DFT results

Co$_{3}$Ni$_{2}$Pd [P4/mmm], (101) slab, d$_{slab}$ = 7.3 Å
functional: vdW-DF2
net magnetic moment μ: 1.18 μB per atom

CuGa$_{2}$Rh$_{4}$Y [P4/mmm], neutral rhodium-on-gallium antisite defect (Rh$_\text{Ga}$) (8-fold site), pure-element reservoirs, 32-atom supercell
functional: PET-OMat-S (machine-learned potential)
E$_{f}$: 3.13 eV

Se$_{3}$V$_{2}$ [P2$_{1}$/m]
functional: DFT-r2SCAN
electronic density of states near the Fermi level (within about 0.2 eV): 0.635 states/eV per atom
G$_{H}$: 35.72 GPa
Hill Young's modulus E$_{H}$: 86.00 GPa
Voigt-Reuss-Hill Poisson ratio ν$_{VRH}$: 0.204
longitudinal wave velocity of the polycrystalline aggregate: 3.960 km/s
transverse elastic wave velocity in the polycrystal: 2.416 km/s

MnAl (manganese aluminum) [Pm-3m], arsenic-on-aluminum substitution (As$_\text{Al}$), 1 in every 16 substituted
functional: EV93
remark: doubtful
cell spin magnetic moment: 45.82 Bohr magnetons

SrAg2SnS3Se [P1], neutral Ag vacancy (site 1 of 2), 32-atom cell, from the pure elements
functional: PBEsol+D3
remark: doubtful: it includes the strain energy of another functional's geometry
E$_{f}$: 0.41 eV

CaTi2O4-type magnesium aluminum oxide, carbon-on-oxygen substitution (C$_\text{O}$) (next to 3 Al), dopant: C, 4.17%
functional: r2SCAN+D3(BJ)
cell spin magnetic moment: 2 Bohr magnetons
maximum site-projected spin moment: 1.065 Bohr magnetons

IrTi$_{4}$Zr [C2/m], (100) slab, d$_{slab}$ = 8.1 Å
functional: BEEF-vdW
workfunction: 3.65 eV

AgCs$_{2}$NbS$_{4}$ [Fddd], (010) slab, d$_{slab}$ = 17.6 Å
functional: HISS+SOC
ionization potential: 5.59 eV

Al$_{3}$As$_{4}$In$_{5}$Sb$_{4}$ [R3m]
functional: DFT-r2SCAN
lattice parameter a: 4.371 angstrom
c-axis length: 85.80 angstrom

Zr5CoSb3 [P63/mcm], Cu substituting for Co, 1 in 4
functional: DFT-HSE06
ΔE$_{sub}$: -0.66 eV

Co$_{4}$IrRh$_{2}$ [C2/m], (100) slab, d$_{slab}$ = 4.2 Å
functional: DFT-HSE06
net magnetic moment μ: 1.61 μB per atom

TaVPt2 [C2/m]
functional: DFT-HSE06
electronic density of states near the Fermi level (within about 0.4 eV): 0.584 states/eV per atom
mixing energy relative to VPt and TaPt in the Pmma structure: -35.26 meV atom⁻¹

As$_{2}$K$_{3}$Na$_{2}$Rb [P3m1]
functional: DFT-HSE06
lattice parameter a: 5.362 angstrom
c-axis length: 10.80 angstrom
density: 2.461 g/cm³
nearest-neighbor distance averaged over all atoms: 3.304 angstrom
shortest interatomic contact: 3.096 angstrom

In8P2SnAs5 [P2], close pair
functional: r2SCAN+rVV10
remark: doubtful
pair interaction energy (negative = attractive): -0.364 eV

Al$_{4}$CuNi$_{5}$ [P4/mmm]
functional: MACE-MPA-0 (machine-learned potential)
elastic stiffness constant C$_{44}$: 115.7 GPa
Voigt-Reuss-Hill Poisson ratio ν$_{VRH}$: 0.334

Sc$_{5}$Te$_{3}$ [P6$_{3}$/mcm], molybdenum-on-scandium substitution (Mo$_\text{Sc}$) (5-fold site), 1 in every 20 substituted
functional: r2SCAN+SOC
electronic density of states near the Fermi level (within about 0.4 eV): 0.810 states/eV per atom

B$_{3}$Nb$_{2}$ [Cmcm], (001) slab, d$_{slab}$ = 9.3 Å
functional: DFT-HSE06
workfunction: 4.11 eV

PdPt$_{4}$Ru [P4/mmm]
functional: PET-OMat-S (machine-learned potential)
enthalpy of formation: -0.03 eV per atom

Cr3Si-type PtV$_{3}$, palladium-on-vanadium substitution (Pd$_\text{V}$), 1 in every 24 substituted
functional: HSEsol
remark: doubtful: the cell isn't fully relaxed
electronic density of states near the Fermi level (within about 0.4 eV): 0.719 states/eV per atom

B$_{6}$CrV$_{2}$ [P6/mmm], (10-10) slab, d$_{slab}$ = 17.8 Å
functional: rMS-RPBEl
remark: doubtful
workfunction: 5.13 eV

GaHgSbTe [R3m], (11-20) slab, d$_{slab}$ = 4.4 Å
functional: r2SCAN+D3(BJ)
conduction band minimum below the vacuum level: 3.82 eV

CHf$_{2}$N$_{5}$Zr$_{4}$ [Pmmm], neutral carbon-on-nitrogen antisite defect (C$_\text{N}$) (site 2 of 3), 48 atoms per supercell
functional: DFT-PBEsol
electronic density of states near the Fermi level (within about 0.4 eV): 0.297 states/eV per atom

ReO3-type tungstic oxide, manganese-on-tungsten substitution (Mn$_\text{W}$), 1 in every 8 substituted
functional: DFT (LDA)
remark: doubtful: the moment doesn't fit the electron count, so bands are partly filled on this k-mesh
cell spin magnetic moment: 0.827 Bohr magnetons
maximum site-projected spin moment: 0.456 Bohr magnetons

HfIn$_{4}$Pd$_{5}$ [P4/mmm], (101) slab, d$_{slab}$ = 9.7 Å
functional: r2SCAN+D3(BJ)-ATM+SOC
electronic density of states near the Fermi level (within about 0.2 eV): 0.498 states/eV per atom

α-polonium
functional: PET-MAD-S 1.6 (machine-learned potential)
elastic stiffness constant C$_{11}$: 86.17 GPa
elastic stiffness constant C$_{12}$: 24.27 GPa
elastic stiffness constant C$_{44}$: -0.74 GPa

CSiV$_{3}$ [Cmcm]
functional: DFT-HSE06
calculated bandgap: 0.00 eV

AgF$_{6}$RbSi [P312], neutral fluorine self-interstitial (F$_\text{i}$), 27 atoms per supercell
functional: DFT-r2SCAN
cell spin magnetic moment: 1 Bohr magnetons
maximum site-projected spin moment: 0.331 Bohr magnetons

La$_{2}$OSe$_{2}$ [Cmc2$_{1}$], (110) slab, d$_{slab}$ = 16.1 Å
functional: DFT (LDA)
remark: doubtful: it includes the strain energy of another functional's geometry
surface energy per unit area: 1.04 J m⁻²

Co$_{6}$Ti$_{7}$ [R-3m], (10-11) slab, d$_{slab}$ = 12.5 Å
functional: DFT-PBEsol
electronic density of states near the Fermi level (within about 0.2 eV): 1.251 states/eV per atom

Ca2Zn4Ga3Si [P-4m2], neutral Ca vacancy, 30-atom cell
functional: BEEF-vdW
remark: doubtful
electronic density of states near the Fermi level (within about 0.4 eV): 0.349 states/eV per atom

Cr$_{8}$Ta$_{3}$W [P3m1], manganese-on-chromium substitution (Mn$_\text{Cr}$) (site 2 of 4), 1 in every 24 substituted
functional: DFT-r2SCAN
electronic density of states near the Fermi level (within about 0.4 eV): 1.030 states/eV per atom

Rb2AgNbS4 [Fddd], (010) surface, 6.8 Å film
functional: DFT-PBEsol
conduction band minimum below the vacuum level: 2.70 eV